Computed values

wurtzite AlN in P63mc, Be on Al's site next to C on N's site, charge +4, C1 symmetry, local vibrational mode: the 3rd highest of 3 by r2SCAN (remark: less sure, as it changed much in a smaller cell) → wave number within the harmonic approximation 984 cm⁻¹, harmonic frequency with ¹³C substituted for ¹²C at the defect C atom 981 cm⁻¹
clean Ru(0001) surface, band of the antisymmetric deformation of CH3 bonded to C (4 modes per cell) at the reacting site after the step ZnEt2 → ZnEt* + Et*, 1.0 nm² cell by PBEsol (remark: such values missed their lab check in r2SCAN+rVV10; the product may have lower forms) → intensity-weighted average harmonic wavenumber 1397 cm⁻¹
SiO2(101) (α-cristobalite, 4.9 single silanols/nm²), band of the O-H stretch of hydrogen-bonded OH bonded to Si (one mode per cell) at the reacting site after the step O-SiMe3* + AlCl3 → O-AlCl2* + SiMe3Cl (earlier: SiMe3(NMe2) binds at O-H and loses NMe2 as HNMe2), 1.6 nm² cell by PBEsol (remark: such values missed their lab check in r2SCAN+rVV10; the product may have lower forms) → wave number (harmonic) 3411 cm⁻¹
wurtzite GaN, beryllium at an interstitial site adjacent to a zinc-for-gallium substitution, charge +1, Cs symmetry, local vibrational mode: the 2nd highest of 7 by PBEsol at r2SCAN's lattice (remark: may lie within the host's longitudinal optical band) → wave number within the harmonic approximation 767 cm⁻¹
bare α-Al2O3(0001), band of the antisymmetric C-H stretch of CH3 bonded to N (the lower in wavenumber of 2 such; 2 modes per cell) at the reacting site after the step SiMe2(NMe2)2 → SiMe2(NMe2)* + NMe2*, 1.4 nm² cell by PBEsol (remark: such values missed their lab check in r2SCAN+rVV10; other bonds also changed, which the equation doesn't show; the product may have lower forms) → intensity-weighted average harmonic wavenumber 3010 cm⁻¹
HfO2 in Pca21, C on O's site next to Mg on Hf's site, charge +2, at a 3-fold site of O, C1 symmetry, local vibrational mode: the 2nd highest of 3, mainly a stretch of O-C by RPBE at r2SCAN's lattice (remark: its lab check passed, but had no case like this) → wave number within the harmonic approximation 1157 cm⁻¹
β-Si3N4(0001) with 6.0 NH2 and 6.0 NH per nm², band of the C-C stretch of CH bonded to two C and Ru (mixed with the skeletal bend at CH bonded to two C and Ru; C-C stretch of CH2 bonded to two C; the lower in wavenumber of 2 such; one mode per cell) at the reacting site after the step Ru(chd)(CO)3 → Ru(chd)(CO)2* + CO (chd = 1,3-cyclohexadiene), 1.5 nm² cell by PBEsol (remark: such values missed their lab check in r2SCAN+rVV10; the product may have lower forms) → wave number (harmonic) 998 cm⁻¹
otherwise H-covered Si(110), band of the bend of SiH bonded to three Si (4 modes per cell) beside the reacting site before the step SiH2Cl2(g) → SiH2Cl* + Cl* (at two bonded surface atoms (bare Si and bare Si)), 1.3 nm² cell by rev-vdW-DF2 → intensity-weighted average harmonic wavenumber 606 cm⁻¹
clean Ir(111) surface, band of the symmetric C-H stretch of CH3 bonded to Si (2 modes per cell) at the reacting site after the step SiMe3* → SiMe2* + Me* (earlier: SiMe3(NMe2) dissociates at its bond to NMe2), 1.0 nm² cell by r2SCAN+rVV10 (remark: such values missed their lab check in r2SCAN+rVV10; the product may have lower forms) → intensity-weighted average harmonic wavenumber 2978 cm⁻¹, ν_anh (Morse estimate) 2843 cm⁻¹, harmonic wavenumber with deuterium substituted for hydrogen 2137 cm⁻¹
4H-SiC in P63mc, N on C's site next to interstitial N, 4H polytype, charge +1, Cs symmetry, local vibrational mode: the highest of 5, mainly a stretch of C-N by RPBE at r2SCAN's lattice → wave number within the harmonic approximation 1289 cm⁻¹
Si0.5Ge0.5(100), with OH on each dimer's Si and H on its Ge, on alternate sides of the row, band of the bend of GeH bonded to three Si (2 modes per cell) at the reacting site after the step O-H* + HfCl4 → O-HfCl3* + HCl, 1.2 nm² cell by rev-vdW-DF2 (remark: one random arrangement of the alloy; the product may have lower forms) → intensity-weighted average harmonic wavenumber 533 cm⁻¹
(001) facet of monoclinic ZrO2 hydroxylated to 7.5 bridging OH sites per nm², band of the Mo-O stretch of O bonded to Mo and Zr (one mode per cell) at the reacting site after the step O-H* + MoO2Cl2 → O-MoO2Cl* + HCl, 1.1 nm² cell by rev-vdW-DF2 (remark: such values missed their lab check in r2SCAN+rVV10; the product may have lower forms) → wave number (harmonic) 849 cm⁻¹
2H-WSe2, oxygen-for-selenium substitution adjacent to an oxygen-for-selenium substitution, 2H polytype, at the measured lattice, charge 0, D3h symmetry, local vibrational mode: the highest of 4, shared by the defect's O and O by r2SCAN → wave number within the harmonic approximation 672 cm⁻¹, harmonic wavenumber ν̃ of the doubly ¹⁸O-labelled defect (both ¹⁶O replaced) 634 cm⁻¹
periclase (MgO), nitrogen-for-oxygen substitution adjacent to a boron-for-magnesium substitution, charge 0, Cs symmetry, local vibrational mode: the highest of 4, shared by the defect's B and N by PBEsol at r2SCAN's lattice (remark: its lab check passed, but had no case like this) → wave number within the harmonic approximation 1212 cm⁻¹
zinc-blende GaAs in F-43m, C on As's site next to a vacancy of As, charge +2, Cs symmetry, local vibrational mode: the 2nd highest of 3 by r2SCAN → wave number within the harmonic approximation 574 cm⁻¹, harmonic vibrational frequency (64-site supercell, single k-point) 579 cm⁻¹, harmonic frequency with ¹³C substituted for ¹²C at the defect C atom 553 cm⁻¹
clean Ag(111) surface, band of the skeletal bend at N bonded to two Ag and two C (mixed with the rock of CH3 bonded to N; one mode per cell) at the reacting site after the step SiMe3(NMe2) → SiMe3* + NMe2*, 1.2 nm² cell by PBEsol (remark: such values missed their lab check in r2SCAN+rVV10; the product may have lower forms) → wave number (harmonic) 457 cm⁻¹